C-type yttrium oxide, pair made of substitutional nitrogen on the oxygen site and substitutional nitrogen on the oxygen site (N<sub>O</sub>–N<sub>O</sub>), charge +3, spin 1/2, about C1 symmetry, nucleus: Y with 4 O at 2.15 to 2.19 Å and 2 N at 2.42 Å, 2.42 Å from the atom with the most spin | PBEsol on HSE06 geometries (remark: the isotropic part lacks core polarization) | isotropic ⁸⁹Y hyperfine coupling a: 6.01 MHz | axial ⁸⁹Y hyperfine coupling b (A∥ = a + 2b): -5.04 MHz
diamond-cubic germanium, pair made of a substitutional gallium atom and a substitutional nitrogen atom (Ga<sub>Ge</sub>–N<sub>Ge</sub>), at the measured lattice, charge -1, spin 1/2, about C3v symmetry, nucleus: Ge with 1 N at 2.08 Å and 3 Ge at 2.50 Å, with the most spin, mean of 3 alike | DD-PBE0 on HSE06 geometries (remark: the cell is far too small for this state; sensitive to the k-mesh; the isotropic part lacks core polarization) | isotropic ⁷³Ge hyperfine coupling a: -56.5 MHz | axial ⁷³Ge hyperfine coupling b (A∥ = a + 2b): -1.84 MHz